{"formula": "Al3IrMg2", "sg": "R-3m", "case": "substitutional silver impurity at the iridium site, 1 in 8", "xc": "MS-B86bl", "remark": "doubtful: it includes the strain energy of another functional's geometry", "energy of substitution [eV]": 1.8}